Calculated properties

wurtzite AlN with hafnium substituted on 18.8% of cation sites and a compensating cation-vacancy concentration of 6.25% of cation sites, no applied stress, one SQS realization with cell contents Al₃₆Hf₉N₄₈
functional: HSE06
remark: not checked against measurements
cell parameter a: 3.223 Å
lattice constant c: 4.942 Å

CH₃NH adsorbed on δ-Ni₂Si(100) (b < a < c setting) with Ni termination
functional: optB88-vdW//rev-vdW-DF2
remark: the same calculation in rev-vdW-DF2 missed its lab check
formation energy E_f with respect to gaseous CH₄, NH₃ and H₂: 0.03 eV

CHOH adsorbed on Rh(211) precovered with 1.7 hfac per nm², 1.78 nm² cell, hfac: hexafluoroacetylacetonate
functional: RPBE//rev-vdW-DF2
remark: the same calculation in rev-vdW-DF2 missed its lab check on clean surfaces; an adsorbed state may be short-lived; the search may have missed a lower arrangement of the layer; the clean surface's cell may differ in width
change in adsorption energy relative to the clean surface (positive = weaker binding): 0.16 eV

a-SiO₂ with 4.1 surface OH sites per nm², loss peak (mostly the antisymmetric Si-O stretch of O bonded to two Si) in the infrared difference spectrum (after less before, reacting groups only, field normal to the surface, 20 cm-1 line width) of the step O-SiHCl2* + H2O → O-SiHCl(OH)* + HCl (earlier: SiHCl3 binds at O-H and loses Cl as HCl), lateral cell size 1.5 nm²
functional: r2SCAN+rVV10
remark: such values missed their lab check in r2SCAN+rVV10; one small patch, and a learned potential made the glass; the product may have lower forms
harmonic frequency ω: 1149 cm^-1

zincite (ZnO), N interstitial defect, charge +2, spin 1/2, about Cs symmetry, nucleus: O with 4 Zn at 1.93 to 1.97 Å, 2.71 Å from the atom with the most spin, mean of 2 alike
functional: HSE06
remark: this charge is never the stable one
isotropic hyperfine interaction with the oxygen-17 nucleus: -2.36 MHz
anisotropic part b of the ¹⁷O hyperfine interaction (A∥ = a_iso + 2b): -1.44 MHz
Voronoi spin population of the atom: 0.007 electrons
local p-channel spin population (PAW-sphere projection): 0.005 electrons

tetragonal (P42/nmc) Hf0.5Zr0.5O2 with Ba on 3.12% of the cation sites and compensating vacancies on 1.56% of the O sites, clamped to the polar phase's (001) plane at -2% biaxial strain, in its own lowest orientation, one quasi-random Zr16Hf15BaO63 cell
functional: r2SCAN+rVV10
remark: this method missed its lab check; the tetragonal cell is distorted, and is tetragonal only on average
average low-frequency dielectric constant at constant strain: 30.6
out-of-plane static dielectric constant at fixed strain, with the fourfold axis along the film normal: 25.8
minimum principal static dielectric constant (clamped, constant strain): 25.5
ε2^S (static, ε1^S ≤ ε2^S ≤ ε3^S, principal values): 29.9
largest principal static relative permittivity ε^S: 36.3

gaseous CoCl2(SMe2)⁺, quintet, cation of: dichloro(dimethyl sulfide)cobalt
functional: ωB97X-D3(BJ)
remark: a ground state's spin is unsure
Hirshfeld charge on Co: 0.48 e
Hirshfeld (stockholder) charge of each Cl atom: -0.02 e
Hirshfeld charge on the dimethyl sulfide ligand: 0.55 e
Hirshfeld atomic spin population of cobalt: 2.89
integrated spin density on each Cl atom (Hirshfeld partitioning): 0.43
Hirshfeld spin population on the dimethyl sulfide ligand: 0.25

non-crystalline In–Ga–Zn oxide with [In]:[Ga]:[Zn] = 5:1:3, Ga atom (bonded to 5 O at 1.87 to 2.07 Å), melt-quench model no. 3, without defects
functional: r²SCAN
remark: such values missed their lab check; a learned potential made the glass
C_Q(⁷¹Ga): -11.0 MHz
quadrupolar asymmetry: 0.71

anatase TiO2 with 5 Ge for Ti in 8 formula units, one quasi-random cell, stress-free, space group P2, the ideal anatase cell's axes a ≤ b
functional: r2SCAN+rVV10
remark: this method missed its lab check
polar soft-mode frequency ωSM along a: 311 cm^-1
soft phonon frequency for polarization along b: 311 cm^-1
soft-mode wavenumber along c: 341 cm^-1
fraction of the a-axis ionic permittivity due to the soft mode: 0.25
soft-mode fraction of the ionic dielectric tensor component ε_ion,bb: 0.25
Δε_soft/ε_ion along c: 0.12

amorphous InGaZnO4 of low density (5.53 g/cm³), O atom (bonded to 3 In and 1 Zn; 3.24 Å from the defect) at interstitial H (charge -1; as a hydroxyl; nearest metals Zn at 2.4 Å, Zn at 2.5 Å, Zn at 2.7 Å, In at 3.2 Å and Ga at 3.3 Å)
functional: HSE06 on r2SCAN geometries
remark: such values missed their lab check; a learned potential made the glass; it may ionize in a larger cell; metals trap two of the electrons, and in HSE06 such forms are almost never as stable as charge +1; includes a lasting rearrangement of the glass
¹⁷O NMR quadrupolar coupling parameter C_Q: -2.82 MHz

gas-phase reaction NbF5(py) → NbF5 + pyridine, py: pyridine
functional: a collision-limit estimate on CCSD(T)//PBE0-D3(BJ)
remark: not checked against measurements
log10 of the upper limit to the high-pressure-limit rate constant (s⁻¹) at 200 °C: 3.5
log10 of the upper limit to the high-pressure-limit rate constant (s⁻¹) at 300 °C: 6.1
log10 of the upper limit to the high-pressure-limit rate constant (s⁻¹) at 400 °C: 7.9

dissociation of cyclo[CH₂CH₂CH₂CHCHCH]* into chd* and H* on the Ru(0001) surface, chd: 1,3-cyclohexadiene
functional: r2SCAN+rVV10//rev-vdW-DF2
remark: the same calculation in rev-vdW-DF2 missed its lab check
forward activation barrier from the adsorbed reactant: 0.44 eV